Formula, Space group, System, Theory, Remark, Result
TaZrMn₄, F4̄3m, -, GGA-PBEsol, -, bulk modulus 226 GPa
FePb, P6/mmm, -, DFT-LDA, -, net magnetic moment 0.9 μB per atom
SnGe₃S₂Se₆, Pm, -, DFT-LDA, -, formation energy -0.2 eV per atom
LaScO₃ (lanthanum scandium oxide), P2₁/m, -, GGA-PBEsol, -, bulk modulus 102 GPa
half-Heusler LiMgP, F4̄3m, -, DFT-LDA, -, computed smallest direct gap 2.555 eV
Mg₃HgS₄, P4̄3m, -, GGA-PBEsol, -, mean electronic relative permittivity 5.133; mean lattice thermal conductivity at 300 K 5.249 W/(m K); mean lattice thermal conductivity at 300 K with a single isotope of each element 5.345 W/(m K); long-wavelength refractive index (mean over directions) 2.266; birefringence (extraordinary less ordinary index) 0.000
Zr₂NiAu, P4mm, -, GGA-PBEsol, -, lowest optical phonon at the zone centre (negative if imaginary) 103.8 cm⁻¹; resistivity from phonons at 300 K (in the basal plane) 18.69 μΩ cm; resistivity from phonons at 300 K (along c) 18.73 μΩ cm; electron-phonon coupling constant λ 0.287; electrons' mean free path at 300 K 7.520 nm
PdCu2, P-3m1, -, revTPSS, doubtful: it includes the strain energy of another functional's geometry, formation energy 0.0 eV per atom
Cu₄ZnGe₂, P4/mmm, -, r2SCAN meta-GGA, -, density 7.950 g/cm³; mean distance to the nearest neighbour 2.478 Å; lattice constant a 4.025 Å; lattice constant c 5.993 Å; mean distance from the Cu site to its 12 nearest neighbours 2.717 Å
Ni₂PdS₄, Cmmm, under 3 GPa pressure, HSE06 hybrid DFT, -, lowest optical phonon at the zone centre (negative if imaginary) -201.8 cm⁻¹
Li₂LuYSe₄, P2/m, -, r2SCAN meta-GGA, -, mean distance from the Lu site to its 6 nearest neighbours 2.812 Å
GeGaAsSe, P3m1, -, rev-vdW-DF2, -, formation energy -0.3 eV per atom
Be₂CdZnSe₄, Amm2, -, RS-DDH, -, computed band gap 3.0 eV
GeSi6C7, I-4m2, -, GFN1-xTB (tight binding), without LO-TO splitting, highest zone-center phonon frequency 768 cm⁻¹
Hf₂NbC₃, C2/m, -, r2SCAN+SOC, -, volume 12 Å³ per atom
AlGaN₂, P4̄m2, (2+2) SL, GGA-PBEsol, -, mean lattice thermal conductivity at 300 K 108.0 W/(m K); lattice thermal conductivity across the c axis at 300 K 125.0 W/(m K); lattice thermal conductivity along the c axis at 300 K 74.06 W/(m K); mean lattice thermal conductivity at 300 K with a single isotope of each element 116.0 W/(m K)